Relaxed structures from a DFT study of interstitial In near the interface of amorphous HfO2 on amorphous InGaZn4O7

They can include metastable forms and reference structures, such as a clean host or a free molecule. Learned potentials proposed many of the starting structures, and made any amorphous part.

A periodic cell (Ga11Hf40In12O157Zn44, net moment 1 μB), relaxed in r2SCAN:
264
Lattice="11 0 0 0 11 0 0 0 26.5684" pbc="T T T"
O 4.39 8.6 0.122
O 10.947 7.11 0.543
O 2.953 6.457 0.656
In 1.54 2.495 0.849
O 9.72 9.498 0.849
O 6.776 8.96 0.905
Zn 7.349 7.1 1.117
Zn 0.16 10.784 1.053
O 6.191 5.54 1.333
Zn 5.915 1.782 1.426
O 1.877 9.961 1.44
O 1.302 4.456 1.462
Zn 2.874 8.357 1.457
O 5.185 10.966 1.527
In 7.996 10.504 1.576
O 10.9 1.575 1.995
Zn 4.441 6.011 1.971
Zn 3.338 0.042 2.147
Zn 10.186 7.932 2.166
O 7.827 1.444 2.277
O 2.666 1.849 2.486
Zn 5.561 9.128 2.516
O 5.418 3.228 2.574
Ga 9.332 2.36 2.727
O 8.917 4.123 2.659
Zn 6.94 4.343 2.719
O 8.441 7.262 2.761
O 4.251 7.798 2.871
Zn 1.502 5.161 3.203
O 3.48 5.41 3.603
O 0.147 6.499 3.62
O 7.062 9.966 3.572
Zn 1.017 1.836 3.709
In 3.78 3.212 3.767
O 10.312 9.165 3.85
O 4 10.602 4.007
In 9.073 5.72 4.09
Zn 5.802 0.256 4.351
O 1.746 3.522 4.429
O 9.994 1.854 4.464
Zn 8.254 8.721 4.454
Ga 3.631 7.03 4.611
O 2.218 8.36 4.554
O 7.141 4.845 4.655
Ga 0.433 7.946 4.735
Zn 10.192 10.918 4.68
O 5.115 2.065 5.042
O 1.272 0.279 5.106
Ga 2.758 10.032 5.162
Zn 6.458 3.342 5.557
O 8.317 7.202 5.623
O 5.078 7.37 5.709
O 10.083 4.975 5.832
Zn 1.081 4.714 5.881
Zn 9.635 3.082 5.993
O 8.945 10.264 6.035
Zn 6.564 6.158 6.071
O 2.414 6.124 6.216
O 6.003 10.834 6.376
O 0.126 7.919 6.547
Ga 1.17 1.346 6.648
Zn 5.39 8.962 6.745
Ga 7.726 0.379 6.808
Zn 4.686 1.344 6.766
O 7.968 2.307 6.788
O 0.501 3.02 6.896
O 5.285 4.457 6.856
O 3.33 9.467 6.873
In 9.467 6.583 7.297
O 2.852 1.115 7.378
Zn 10.307 9.55 7.379
Zn 3.687 5.339 7.473
Zn 2.016 7.718 7.495
O 10.953 0.41 7.705
O 7.532 5.66 7.891
O 6.397 8.486 8.395
Ga 2.743 10.454 8.441
O 5.207 2.018 8.543
In 6.395 3.801 8.506
O 7.804 0.308 8.672
Zn 0.647 3.889 8.675
O 10.648 5.537 8.707
O 1.401 9.191 8.748
Zn 8.9 2.01 8.834
O 3.467 6.968 8.827
O 9.474 8.396 8.77
O 2.587 4.195 8.886
Zn 3.296 2.388 9.208
Zn 5.851 0.435 9.431
Ga 0.335 0.811 9.487
Zn 4.67 8.374 9.476
In 6.783 6.559 9.6
O 4.241 10.273 9.599
O 10.654 2.502 9.717
O 2.108 0.751 9.81
In 7.854 9.423 9.807
O 7.953 3.328 9.851
O 5.307 4.984 10.063
In 3.128 5.621 10.443
Ga 10.298 5.914 10.442
In 0.02 8.918 10.361
O 10.194 10.839 10.467
O 8.463 6.216 10.88
O 6.047 8.009 10.89
O 0.642 7.051 11.021
O 3.8 2.241 11.107
O 6.839 10.942 11.137
In 3.364 0.034 11.537
In 7.089 1.992 11.546
Zn 5.203 3.589 11.495
O 8.962 8.898 11.545
Zn 8.364 4.388 11.608
O 10.383 4.516 11.673
Zn 10.539 2.565 11.758
O 1.619 9.798 11.921
O 2.185 4.661 12.106
O 3.685 6.883 12.114
Zn 2.082 7.981 12.268
Zn 9.369 10.695 12.257
Zn 2.463 2.715 12.4
O 8.939 1.618 12.536
Zn 8.288 7.437 12.575
Ga 5.152 7.908 12.572
O 4.662 9.689 12.616
O 0.834 1.774 12.964
Zn 0.479 5.435 13.075
Zn 6.306 10.664 13.067
O 4.976 4.089 13.368
O 6.547 7.034 13.443
O 3.75 0.896 13.477
O 8.133 4.159 13.538
Zn 3.303 5.107 13.697
Zn 1.027 10.812 13.683
O 1.367 7.089 13.813
O 6.545 1.64 13.928
O 9.549 6.655 13.874
O 10.182 9.956 13.9
Zn 6.435 5.114 13.961
Ga 8.252 2.414 14.283
O 7.174 9.549 14.337
O 2.777 3.117 14.389
Zn 10.739 8.109 14.384
O 10.832 4.239 14.613
Zn 4.012 10.232 14.629
Hf 4.691 2.255 14.713
O 4.5 8.172 14.776
O 2.145 9.637 14.87
Hf 0.957 2.602 15.02
O 9.504 1.541 15.345
Hf 9.209 5.25 15.311
Hf 8.779 10.281 15.42
O 3.004 5.705 15.518
Hf 2.564 7.675 15.475
O 1.049 0.75 15.594
O 7.207 5.852 15.644
Hf 6.493 7.832 15.567
O 4.701 0.682 16.057
O 8.103 3.587 16.078
O 4.964 3.718 16.15
O 8.479 8.301 16.124
O 0.629 7.892 16.211
O 7.508 0.489 16.462
O 10.245 9.943 16.708
O 1.716 3.27 16.809
Hf 1.307 10.231 16.913
O 5.359 6.603 17.038
O 5.887 9.123 17.035
O 9.725 5.953 17.098
Hf 3.286 4.59 17.193
O 2.899 8.791 17.21
Hf 8.703 2.004 17.354
Hf 6.537 4.725 17.402
Hf 10.108 7.943 17.535
Hf 5.832 0.096 17.639
O 1.936 0.67 18.116
O 10.175 3.464 18.107
Hf 4.463 7.945 18.214
O 10.204 0.977 18.324
O 2.928 6.253 18.345
O 7.264 3.006 18.38
Hf 0.887 2.275 18.527
O 4.857 4.354 18.554
O 0.366 9.291 18.722
O 7.649 5.859 18.758
O 7.584 0.467 18.899
O 8.716 8.688 18.916
O 4.741 9.917 18.981
O 5.116 1.532 19.212
O 2.302 3.817 19.179
Hf 9.534 5.101 19.192
O 0.144 6.671 19.19
Hf 9.355 10.594 19.608
O 5.591 7.426 19.852
Hf 4.183 3.27 20.113
Hf 1.781 5.68 20.081
Hf 7.634 7.67 20.281
Hf 7.21 2.049 20.362
O 0.636 2.023 20.536
O 8.624 3.671 20.467
Hf 1.124 8.884 20.487
Hf 4.382 0.02 20.569
O 2.414 10.392 20.614
O 2.704 7.567 20.655
O 10.923 4.659 20.763
O 8.981 1.151 20.859
O 8.956 6.411 20.951
O 5.879 3.458 21.134
O 10.868 10.406 21.084
O 3.358 1.716 21.206
O 3.496 4.962 21.221
O 8.338 9.537 21.28
O 6.199 0.52 21.41
Hf 10.024 2.759 21.593
Hf 4.673 7.401 21.702
Hf 1.597 0.801 21.895
O 4.713 9.47 21.893
O 10.945 7.984 22.051
O 6.704 7.988 22.156
O 1.367 5.915 22.334
Hf 10.177 5.899 22.491
O 5.716 5.902 22.647
O 7.789 2.529 22.693
Hf 6.612 10.032 22.708
O 1.657 3.152 22.918
Hf 9.897 9.887 22.879
O 10.826 1.149 22.991
Hf 6.509 4.089 23.009
O 1.597 9.704 22.996
Hf 2.862 4.604 23.149
O 10.258 3.948 23.235
O 3.553 7.324 23.383
O 8.241 5.492 23.452
Hf 1.517 7.687 23.477
O 4.582 3.487 23.636
O 8.282 10.898 23.566
O 2.427 0.946 23.792
O 8.825 8.281 23.785
Hf 7.094 7.09 24.11
O 5.71 0.609 24.228
Hf 0.474 2.466 24.542
O 10.924 6.721 24.472
O 6.062 8.906 24.496
Hf 7.726 1.512 24.659
O 2.419 5.678 24.837
O 10.774 9.682 24.755
Hf 4.071 1.87 24.86
Zn 9.099 4.166 24.935
O 7.159 3.584 24.999
Hf 1.848 10.416 25.017
O 9.508 2.098 25.15
O 5.59 6.109 25.259
O 2.121 8.398 25.297
O 2.37 2.935 25.544
Hf 3.893 7.141 25.477
O 10.942 4.125 25.748
Hf 9.836 8.103 25.653
O 3.661 0.028 25.803
O 8.181 6.995 25.909
O 0.822 0.883 26.038
Hf 5.553 10.172 26.074
O 7.269 0.382 26.313
Zn 5.897 4.398 26.305
O 5.085 2.605 26.395
Hf 1.081 5.633 26.415

A periodic cell (Ga11Hf40In12O157Zn44, net moment 1 μB), relaxed in r2SCAN:
264
Lattice="11 0 0 0 11 0 0 0 26.5684" pbc="T T T"
O 4.395 8.605 0.104
O 2.94 6.481 0.644
O 10.946 7.12 0.556
In 1.547 2.528 0.803
O 6.763 8.966 0.932
O 9.715 9.505 0.871
Zn 0.137 10.814 1.02
Zn 7.329 7.109 1.128
O 6.176 5.526 1.333
Zn 5.923 1.806 1.436
O 1.308 4.478 1.428
Zn 2.852 8.383 1.396
O 1.868 9.991 1.382
O 5.195 10.992 1.501
In 7.99 10.513 1.588
Zn 4.427 6.033 1.93
O 10.91 1.606 1.951
Zn 3.338 0.07 2.08
O 7.844 1.471 2.239
Zn 10.167 7.952 2.168
O 2.667 1.873 2.448
Zn 5.539 9.2 2.531
Ga 9.348 2.381 2.683
O 5.489 3.167 2.719
O 8.933 4.147 2.658
Zn 6.961 4.362 2.7
O 8.425 7.282 2.78
O 4.251 7.826 2.833
Zn 1.468 5.19 3.164
O 3.455 5.439 3.559
O 0.135 6.541 3.608
O 7.05 10.018 3.591
Zn 1.019 1.853 3.675
In 3.739 3.233 3.748
O 10.293 9.21 3.862
O 4.02 10.583 3.938
In 9.075 5.741 4.09
Zn 5.768 0.303 4.394
O 10.031 1.867 4.412
O 1.714 3.56 4.386
Ga 3.57 7.105 4.491
O 2.192 8.447 4.493
Zn 8.25 8.772 4.464
O 7.122 4.883 4.638
Ga 0.429 7.988 4.72
Zn 10.196 10.957 4.698
O 1.337 0.366 5.123
O 4.949 2.075 5.136
Ga 2.775 10.091 5.132
Zn 6.302 3.389 5.439
O 8.283 7.241 5.64
O 10.08 4.993 5.83
O 4.957 7.335 5.758
Zn 9.69 3.07 5.928
Zn 1.103 4.738 5.859
Zn 6.62 6.193 6.043
O 8.937 10.318 6.043
O 2.328 6.224 6.128
O 5.984 10.839 6.375
O 7.911 2.304 6.51
O 0.065 7.968 6.518
Ga 1.258 1.389 6.688
O 5.293 4.597 6.845
Zn 5.325 9 6.82
Ga 7.711 0.396 6.866
Zn 4.692 1.31 6.894
O 0.527 3.051 6.879
O 3.339 9.598 6.851
Zn 4.027 6.071 7.105
In 9.477 6.63 7.296
Zn 10.261 9.607 7.386
O 2.873 1.219 7.598
Zn 1.818 7.628 7.561
O 0.014 0.434 7.684
O 7.669 5.521 7.889
In 7.402 3.436 8.24
O 6.268 8.224 8.352
O 5.577 2.211 8.469
Zn 4.512 3.877 8.467
Ga 2.72 10.397 8.487
Zn 0.613 3.983 8.606
O 7.627 0.162 8.678
O 10.709 5.637 8.707
O 3.412 7.003 8.739
O 9.403 8.418 8.734
O 1.344 9.13 8.735
O 2.634 4.161 8.965
Ga 0.224 0.894 9.451
Zn 5.776 0.572 9.568
Zn 2.626 2.304 9.577
In 6.701 6.384 9.564
O 4.268 10.259 9.611
Zn 4.608 8.319 9.658
O 8.611 3.057 9.836
In 7.691 9.293 9.801
O 1.981 0.459 9.909
O 0.512 2.613 9.969
O 5.164 4.984 10.047
In 10.927 8.955 10.323
Zn 8.311 1.27 10.444
In 3.097 5.68 10.447
O 10.018 10.95 10.381
Ga 10.277 5.895 10.466
O 8.423 6.075 10.833
O 6.228 8.006 10.892
O 3.894 2.105 11.047
O 0.611 7.079 10.984
O 6.934 0.018 11.1
In 5.743 3.231 11.441
Zn 8.383 4.149 11.539
O 9.017 8.86 11.502
O 3.71 7.383 11.588
In 3.324 10.95 11.588
O 10.436 4.55 11.726
Zn 10.745 2.631 11.802
O 1.494 9.845 12.001
O 2.366 4.723 12.212
Zn 1.996 8.016 12.196
Zn 9.426 10.614 12.306
O 9.102 1.582 12.378
Zn 2.68 2.699 12.503
Zn 8.289 7.346 12.479
Ga 5.19 8.006 12.572
O 4.782 9.81 12.63
Zn 6.438 10.845 12.981
O 0.978 1.833 13.054
Zn 0.557 5.435 13.088
O 5.051 4.035 13.357
O 6.545 7.022 13.395
O 3.735 0.977 13.477
O 8.213 4.115 13.55
O 9.545 6.663 13.847
O 1.418 7.108 13.77
Zn 1.022 10.87 13.751
O 6.544 1.648 13.889
Ga 8.291 2.295 13.933
Zn 3.398 4.991 13.883
Zn 6.513 5.095 13.928
O 10.195 9.961 13.952
Zn 10.726 8.099 14.348
O 7.172 9.595 14.313
O 2.865 3.142 14.499
O 4.504 8.129 14.634
Zn 4.088 10.275 14.611
O 10.918 4.285 14.653
Hf 4.771 2.234 14.773
O 2.212 9.733 14.902
Hf 1.022 2.649 15.065
O 9.376 1.574 15.249
Hf 9.242 5.25 15.305
Hf 2.582 7.717 15.416
Hf 6.516 7.838 15.522
Hf 8.753 10.286 15.451
O 3.013 5.748 15.597
O 7.226 5.883 15.6
O 0.948 0.801 15.667
O 4.735 0.654 16.061
O 0.638 7.945 16.145
O 8.468 8.312 16.13
O 5.006 3.735 16.164
O 8.15 3.75 16.23
O 7.534 0.471 16.56
O 10.23 9.96 16.746
O 1.779 3.272 16.866
Hf 1.311 10.226 16.909
O 5.38 6.575 17.023
O 5.857 9.101 16.995
O 9.776 5.984 17.085
O 2.92 8.738 17.18
Hf 8.726 2.081 17.257
Hf 3.325 4.604 17.261
Hf 6.576 4.721 17.39
Hf 10.138 7.948 17.522
Hf 5.838 0.057 17.688
O 1.932 0.642 18.14
O 10.227 3.485 18.078
Hf 4.476 7.909 18.202
O 10.144 1.008 18.334
O 7.23 2.873 18.357
O 2.977 6.244 18.44
Hf 0.886 2.253 18.543
O 4.891 4.315 18.584
O 0.45 9.243 18.677
O 7.68 5.826 18.751
O 8.774 8.632 18.941
O 7.475 0.276 19.029
O 4.724 9.869 18.993
O 5.088 1.49 19.227
O 2.311 3.802 19.227
Hf 9.57 5.095 19.183
O 0.175 6.657 19.219
Hf 9.319 10.587 19.594
O 5.606 7.392 19.854
Hf 4.189 3.239 20.136
Hf 1.785 5.65 20.141
Hf 7.199 1.992 20.334
Hf 7.649 7.639 20.288
O 8.633 3.623 20.407
O 0.609 1.992 20.538
Hf 1.112 8.851 20.476
Hf 4.373 10.981 20.588
O 2.41 10.355 20.651
O 10.916 4.639 20.782
O 2.677 7.536 20.755
O 8.961 1.113 20.868
O 8.948 6.365 20.97
O 5.899 3.413 21.143
O 10.848 10.36 21.06
O 3.349 1.686 21.209
O 3.516 4.931 21.274
O 8.327 9.5 21.293
O 6.166 0.52 21.464
Hf 9.988 2.737 21.593
Hf 4.686 7.346 21.705
Hf 1.588 0.789 21.901
O 4.74 9.42 21.882
O 10.953 7.931 22.049
O 6.718 7.937 22.164
O 1.372 5.853 22.369
Hf 10.176 5.881 22.508
O 7.85 2.53 22.701
O 5.731 5.864 22.677
Hf 6.64 9.988 22.683
O 1.637 3.076 22.879
Hf 9.929 9.859 22.886
O 10.816 1.109 23.003
Hf 6.514 4.049 23.009
O 1.51 9.691 23.016
O 10.263 3.921 23.242
Hf 2.845 4.52 23.181
O 3.591 7.363 23.401
O 8.256 5.462 23.489
Hf 1.55 7.657 23.455
O 4.589 3.446 23.635
O 8.294 10.867 23.56
O 2.476 0.889 23.779
O 8.855 8.241 23.781
Hf 7.107 7.071 24.12
O 5.716 0.62 24.272
Hf 0.447 2.461 24.527
O 10.953 6.717 24.493
O 6.098 8.902 24.494
Hf 7.745 1.476 24.65
O 2.443 5.677 24.825
O 10.743 9.714 24.805
Hf 4.078 1.841 24.875
Zn 9.085 4.145 24.943
O 7.134 3.539 25.004
Hf 1.837 10.404 25.025
O 9.506 2.096 25.181
O 5.601 6.106 25.279
O 2.109 8.385 25.29
O 2.361 2.958 25.471
Hf 3.907 7.142 25.465
O 10.94 4.13 25.745
Hf 9.842 8.105 25.661
O 3.657 0.021 25.826
O 8.178 7.008 25.931
O 0.835 0.907 26.023
Hf 5.568 10.173 26.066
O 7.297 0.358 26.307
Zn 5.88 4.388 26.288
Hf 1.073 5.66 26.379
O 5.018 2.631 26.454

A periodic cell (Ga11Hf40In12O157Zn44, charge +2, net moment 1 μB), relaxed in r2SCAN:
264
Lattice="11 0 0 0 11 0 0 0 26.5684" pbc="T T T"
O 4.364 8.613 0.132
O 10.913 7.122 0.532
O 2.929 6.474 0.644
In 1.462 2.486 0.841
O 9.702 9.497 0.847
O 6.734 8.971 0.928
Zn 0.181 10.749 1.047
Zn 7.299 7.115 1.08
O 6.152 5.532 1.281
Zn 5.899 1.821 1.461
O 1.327 4.45 1.466
Zn 2.858 8.339 1.497
O 5.183 10.998 1.513
O 1.835 9.917 1.602
In 7.975 10.512 1.558
O 10.865 1.533 2.018
Zn 4.412 6 1.954
Zn 3.341 0.021 2.112
Zn 10.179 7.935 2.16
O 7.787 1.436 2.286
O 2.615 1.799 2.445
O 8.953 4.094 2.603
Zn 6.999 4.389 2.61
Zn 5.516 9.149 2.55
O 5.485 3.214 2.74
O 8.437 7.194 2.716
Ga 9.303 2.321 2.764
O 4.255 7.753 2.877
Zn 1.463 5.156 3.214
O 3.453 5.361 3.575
O 0.129 6.514 3.597
O 7.093 9.947 3.582
Zn 0.957 1.765 3.733
In 3.669 3.162 3.671
O 10.258 9.165 3.901
O 4.082 10.492 3.954
In 9.134 5.642 4.066
Zn 8.198 8.551 4.278
Zn 5.844 0.254 4.375
O 1.683 3.477 4.389
O 9.92 1.818 4.514
O 2.214 8.285 4.537
O 7.169 4.85 4.579
Ga 3.647 6.953 4.624
Ga 0.415 7.949 4.733
Zn 10.135 10.889 4.771
O 4.951 1.982 5.045
Ga 2.778 9.971 5.066
O 1.346 0.278 5.157
Zn 6.056 3.505 5.181
O 8.404 7.166 5.574
O 5.144 7.337 5.642
O 10.153 4.88 5.799
Zn 1.146 4.622 5.91
Zn 6.643 6.133 6.032
Zn 9.644 3.005 6.132
O 2.518 5.993 6.234
O 9.229 10.443 6.405
O 6.146 10.849 6.378
O 0.199 7.87 6.559
Zn 5.452 8.966 6.609
Ga 1.347 1.302 6.73
Zn 4.743 1.29 6.814
O 5.358 4.419 6.801
O 3.355 9.426 6.778
O 0.551 2.908 6.924
Ga 7.812 0.371 7.036
In 9.592 6.51 7.231
O 8.19 2.251 7.277
Zn 2.053 7.546 7.462
O 2.977 1.088 7.584
Zn 3.802 5.22 7.619
Zn 10.496 9.483 7.578
O 7.744 5.481 7.748
O 0.625 0.156 8.018
O 6.395 8.379 8.242
In 6.653 3.605 8.321
Ga 2.638 10.296 8.288
O 5.337 1.944 8.546
Zn 0.671 3.722 8.715
O 10.715 5.404 8.667
O 3.458 6.86 8.828
O 9.535 8.249 8.824
O 7.702 0.13 8.902
O 1.516 8.916 8.862
O 2.599 4.133 8.981
Zn 8.821 1.745 9.341
In 6.865 6.469 9.334
Zn 4.663 8.3 9.325
Zn 3.576 2.452 9.381
Zn 5.745 0.307 9.481
O 4.08 10.184 9.539
O 5.588 4.883 9.685
Ga 0.561 0.839 9.781
O 10.602 2.418 9.781
In 7.854 9.227 9.792
O 7.616 2.985 10.318
O 2.228 1.261 10.432
In 2.472 5.8 10.406
Ga 10.218 5.809 10.363
In 0.095 8.834 10.481
O 10.248 10.802 10.465
O 6.17 7.937 10.682
O 8.419 6.136 10.805
O 0.641 6.854 10.944
O 4.463 2.377 11.247
O 6.361 10.874 11.319
Zn 4.948 4.324 11.374
O 8.949 8.868 11.548
In 3.404 10.794 11.538
Zn 8.338 4.309 11.613
O 10.327 4.448 11.64
In 6.574 1.877 11.835
Zn 10.442 2.518 11.87
O 4.019 6.156 11.866
O 1.526 9.785 11.857
O 2.055 4.44 12.022
Zn 2.478 2.533 12.162
Ga 5.233 7.48 12.19
Zn 9.292 10.687 12.24
O 4.238 8.983 12.409
O 8.795 1.56 12.541
Zn 8.303 7.357 12.545
Zn 2.417 8.342 12.835
O 0.782 1.685 12.993
Zn 0.464 5.376 13.028
Zn 5.806 10.281 13.161
O 5.054 4.03 13.312
O 4.194 0.447 13.446
O 6.506 6.997 13.413
O 8.171 4.163 13.519
Zn 3.26 4.998 13.505
O 1.466 6.956 13.717
Zn 0.942 10.758 13.731
O 9.575 6.64 13.825
O 6.568 1.853 13.947
O 10.123 9.905 13.887
Zn 6.451 5.039 14.011
O 2.816 2.82 14.206
Ga 8.347 2.423 14.301
Zn 10.839 8.059 14.294
O 7.087 9.534 14.31
O 10.889 4.241 14.619
O 2.101 9.349 14.567
Hf 4.702 2.286 14.709
Hf 0.911 2.502 14.983
Zn 3.768 10.224 15.153
O 9.767 1.691 15.338
Hf 9.256 5.254 15.298
O 3.063 5.596 15.284
O 4.421 8.244 15.297
Hf 8.752 10.175 15.405
Hf 6.485 7.823 15.528
O 1.283 0.635 15.608
O 7.232 5.836 15.585
Hf 2.448 7.524 15.678
O 8.172 3.576 16.029
O 4.679 0.767 16.104
O 4.983 3.747 16.109
O 0.485 7.603 16.147
O 8.468 8.265 16.089
O 7.61 0.608 16.317
O 1.725 3.307 16.729
O 10.258 9.875 16.685
Hf 3.276 4.667 17.044
O 6.053 9.281 17.023
O 5.627 6.717 17.118
O 9.543 5.927 17.164
O 2.749 9.195 17.178
Hf 8.79 2.055 17.337
Hf 1.194 10.514 17.269
Hf 6.552 4.835 17.39
Hf 10.079 7.92 17.538
Hf 5.928 0.223 17.602
O 2.995 6.638 17.596
Hf 4.51 8.183 17.971
O 10.384 0.952 18.222
O 10.133 3.502 18.198
O 2.041 0.938 18.305
O 7.327 3.112 18.35
O 4.795 4.516 18.478
Hf 0.897 2.505 18.579
O 7.678 0.58 18.781
O 7.554 5.937 18.877
O 8.648 8.731 18.87
O 0.262 9.317 18.855
O 4.726 10.099 18.873
O 2.236 4.107 19.12
O 0.098 6.621 19.148
O 5.19 1.673 19.188
Hf 9.422 5.162 19.251
Hf 9.373 10.606 19.598
O 5.443 7.599 19.746
Hf 4.179 3.422 20.062
Hf 7.539 7.712 20.203
Hf 7.179 2.127 20.298
Hf 1.557 5.695 20.297
Hf 4.349 0.149 20.491
O 8.527 3.766 20.535
O 0.567 2.195 20.563
O 2.591 7.534 20.617
Hf 1.146 8.988 20.614
O 2.392 10.516 20.617
O 8.967 1.234 20.765
O 10.794 4.738 20.863
O 8.896 6.522 20.973
O 3.311 1.865 21.082
O 5.845 3.529 21.111
O 10.833 10.505 21.121
O 3.427 5 21.249
O 8.314 9.602 21.233
O 6.171 0.588 21.353
Hf 4.607 7.456 21.631
Hf 9.91 2.82 21.658
O 4.649 9.548 21.806
Hf 1.566 0.967 21.864
O 10.93 7.988 22.049
O 6.629 8.062 22.097
O 1.299 5.895 22.4
O 5.691 5.947 22.569
Hf 10.03 5.995 22.583
O 7.776 2.554 22.689
Hf 6.521 10.095 22.659
O 1.633 3.152 22.925
O 1.593 9.661 22.927
Hf 9.828 9.882 22.852
O 10.803 1.216 23.008
Hf 6.483 4.128 22.991
Hf 2.848 4.606 23.183
O 10.206 4.003 23.308
O 3.517 7.343 23.347
O 8.155 5.499 23.46
Hf 1.48 7.679 23.506
O 8.226 10.886 23.553
O 2.502 0.931 23.705
O 4.565 3.515 23.658
O 8.828 8.205 23.7
Hf 7.015 7.139 24.049
O 5.67 0.646 24.216
O 10.882 6.723 24.507
O 6.011 8.943 24.467
Hf 0.408 2.518 24.56
Hf 7.691 1.51 24.655
O 10.746 9.667 24.705
O 2.378 5.715 24.841
Hf 4.044 1.886 24.883
Hf 1.827 10.444 24.917
O 7.119 3.581 24.992
Zn 9.042 4.159 25
O 9.465 2.098 25.179
O 5.543 6.121 25.2
O 2.113 8.45 25.287
O 2.318 2.941 25.528
Hf 3.86 7.177 25.465
Hf 9.794 8.113 25.649
O 3.61 0.041 25.808
O 10.888 4.13 25.817
O 8.111 7.055 25.866
O 0.804 0.866 26.011
Hf 5.515 10.185 26.082
Zn 5.842 4.416 26.247
O 7.249 0.369 26.291
O 5.032 2.631 26.449
Hf 1.058 5.641 26.436
